Computed values

According to r2SCAN ΔSCF on r2SCAN+rVV10 geometries, a Hf atom (bonded to 4 N, and to O of the surface) of intact adsorbed Hf(NMe2)4 on Ru(0001) with a quarter monolayer of atomic oxygen adsorbed at hcp hollows in a (2×2) arrangement (surface coverage 0.99 nm⁻²) (remark: its lab check passed, but had no case like this; its calibration, in a metal, may not carry over; less sure for a transition metal in a compound) has a core-level Hf 4f7/2 binding energy (from the Fermi level, calibrated to one measured line) of 15.30 eV.

According to r2SCAN+rVV10, Sc- and Nb-codoped o-Hf₀.₅Zr₀.₅O₂ (Pca2₁), Sc at 12.5% and Nb at 12.5% of the cation sublattice (unstressed, a single quasi-random Hf₁₂Zr₁₂Sc₄Nb₄O₆₄ supercell, uniform P reversal in which polar and spacer layers trade places) (remark: not checked against measurements) has an energy of the reversed state relative to the start, with the dopants left in place of 1.9 meV per formula unit and a spontaneous polarization (half the charge switched along c) of 54.8 μC/cm².

According to r2SCAN+rVV10, the reaction Si-CH3 + HF → Si-F + CH4 of one molecule with one Si-CH3 bond in organosilicate glass (SiCOH) with CH3/Si = 1 (Si₂₂C₂₂O₃₃H₆₆ model) (pre-reaction complex at one representative 1.84 Å Si–C bond, attacked Si coordinated by 3 O and 1 C, leaving C by 3 H and 1 Si at 109°, 111° and 113° to that bond) (remark: the glass is a bond-switching model) has a distance from the attacked Si to the leaving C of 1.84 Å, a distance from the attacked Si to the molecule's F of 4.81 Å, a distance from the molecule's F to the transferred H of 0.95 Å and a distance from the leaving C to the transferred H of 3.46 Å.

At the r2SCAN+rVV10 level, the etch step (*O)4Si + HF(g) + NH3(g) → (*O)3SiF + *OH + NH3(g) (HF breaking the Si-O back bond, with NH3 as the proton's relay) on bare α-quartz SiO2(0001), closed by siloxane bridges (computational cell spanning 1.44 nm² in the surface plane) (remark: the saddle covers only part of the step) shows a change in the cell's outward dipole (at the transition state, from the surface before the step) of 0.65 e Å.

According to HSE06 ΔSCF on r2SCAN+rVV10 geometries, a C atom (in C12H33HfN4; bonded to 2 H, N and C; C-N 1.46 Å, C-C 1.53 Å; one of 3 alike) of reacted Hf(NEtMe)4 (turned into C12H33HfN4 (with H from the slab, on O)) on amorphous Al₂O₃ with 7.2 OH groups/nm² (surface coverage 0.45 nm⁻²) (remark: its lab check passed, but had no case like this; one small patch, and a learned potential made the glass; the surface is metastable, as it has a lower form; other products may be lower) has a core-level C 1s binding energy (from the vacuum level of the adsorbate-free surface, calibrated to one measured line) of 290.83 eV.

According to r2SCAN+rVV10, the reaction Si-O + H2S → Si-SH + H-O of one molecule with one Si-O bond in organosilica glass (SiCOH) with Si:CH3 = 3:2 (model composition Si₂₇C₁₈O₄₅H₅₄) (site selected for a low-energy activated complex, Si–O distance 1.63 Å, first shell of 3 O and 1 C for the attacked Si and 2 Si for the leaving O, Si–O–Si = 140°) (remark: this method missed its lab check on reaction energies; the glass is a bond-switching model) has a free energy of reaction (each gas at 1 bar, 25 °C) of 0.73 eV, a free energy of reaction (each gas at 1 bar, 400 °C) of 1.31 eV and a free energy of reaction (each gas at 1 bar, 900 °C) of 2.02 eV.

At the optB88-vdW//r2SCAN+rVV10 level, the reaction [C5H7O2]* + Mo(C6H6)2 → [C5H7O2]Mo(C6H6)* + C6H6 at a full inhibitor layer of acetylacetone (enol) (bound by Hacac → C5H7O2* + ½ H2; 3.3 per nm²) on bare Mo(110) surface (cell footprint 1.54 nm²) (remark: not checked against measurements; from a constrained structure, not a true saddle; the true top may be higher) shows an activation barrier (from the adsorbed state) of 1.65 eV.

At the harmonic transition-state theory on rev-vdW-DF2 level, the reaction MoF* + H* → Mo* + HF* on Mo/N-terminated β-Mo2N(001) (remark: this method missed its lab check on barriers; the saddle is only one stage's, and another may be higher; DFT didn't follow the whole path) shows a log10 of the forward rate constant in s⁻¹ (200 °C, per site at unit coverages) of -12.6, a log10 of the forward rate constant in s⁻¹ (300 °C, per site at unit coverages) of -8.0, a log10 of the forward rate constant in s⁻¹ (400 °C, per site at unit coverages) of -4.8 and a log10 of the backward rate constant in s⁻¹ (300 °C, per site at unit coverages) of 11.0.

At the PBEsol ΔSCF on r2SCAN geometries level, the carbon-phosphorus pair (Cᵢ–P_Si) in 4H-silicon carbide (#186) (4H polytype, charge -1, on the Si site with 4 C at 1.89 to 1.90 Å, atom: P with 4 C at 1.62 to 1.83 Å, part of the defect) (remark: such values missed their lab check, which had only other elements) shows a core-level P 2p binding-energy shift (relative to P on Si's site at charge +1) of -1.93 eV.

According to r2SCAN molecular dynamics, the recoil ejection of O from the surface of bare MgO(100) (kick along the outward normal to the O atom, which has 5 O-Mg bonds to the surface and is outermost, 1.41 nm² cell at 0 K, one trajectory after a recoil of 11.16 eV) has a force pulling the O back (at 49.08 fs) of 0.67 eV/Å and a force pulling the O back (at 60.08 fs) of 0.58 eV/Å.

At the hybrid DFT (HSE06) level, carbon substituting for oxygen (CO) in t-zirconia (chemical potentials referenced to the elemental phases) (remark: an unsure finite-size correction; not checked against measurements) shows a formation energy with Fermi level in mid gap of 4.42 eV, a most stable charge with Fermi level in mid gap of 6 e and a formation energy with Fermi level at valence band top (charge +6) of -12.79 eV.

At the HSE06 on r2SCAN geometries level, an O atom (bonded to 4 In; 3.21 Å from the defect) at an O vacancy (charge 0; the missing O was bonded to 4 In; nearest metals In at 1.9 Å, In at 2.1 Å, In at 2.2 Å, In at 2.6 Å and In at 3.6 Å) in amorphous InGaO_x (In/Ga = 2/1) (remark: such values missed their lab check; a learned potential made the glass; it may ionize in a larger cell; the sign means little, as η is near 1) shows a quadrupole coupling C_Q of ¹⁷O of 1.74 MHz.

At the scalar-relativistic r2SCAN level, an isolated neutral Sr–Rh atom pair (lowest state found, V(r)/(Z_1Z_2e²/4πε_0r)) (remark: not checked against measurements) shows a screening function (0.7 Å apart) of 0.0239, a screening function (0.8 Å apart) of 0.0167, a screening function (0.9 Å apart) of 0.0113, a screening function (1 Å apart) of 0.00757, a screening function (1.1 Å apart) of 0.00506 and a screening function (1.2 Å apart) of 0.00337.

At the r2SCAN + T-matrix and Boltzmann transport level, oxygen in an interstitial position (Oᵢ) in wurtzite aluminum nitride (#186) (charge state -2, free-carrier scattering neglected, defect concentration 1 × 10²⁰ cm⁻³, T = 300 K, RTA) (remark: this method missed its lab check on dopants that give free carriers; the defect's scattering is probably a little low) shows a phonon frequency (below which 50% of the heat is carried) of 3.0 THz and a phonon mean free path (below which 50% of the heat is carried) of 360 nm.

At the DFT-PBEsol level, rutile TiO2 with 1 Ba for Ti and 2 interstitial H in 8 formula units (lowest arrangement found, stress-free, space group Cm, the ideal rutile cell's axes a ≤ b) (remark: not checked against measurements; the rutile cell is partly reconstructed; undoped rutile TiO2 comes out much too soft; includes local shifts around the defects) shows a mean polar displacement of Ti along a of 0.012 Å, a mean polar displacement of Ti along b of 0.022 Å, a mean polar displacement of Ti along c of 0.000 Å and an ionic polarization from formal charges of 5.4 μC/cm².

At the RPBE//rev-vdW-DF2 level, hydrogen loss from adsorbed SiH₂ (SiH₂* → SiH* + H*) on the Ni/Si-terminated NiSi(010) slab with bulk axes b < a < c (remark: the saddle has no imaginary mode on a rigid slab) shows an activation barrier from the adsorbed reactant of 0.16 eV.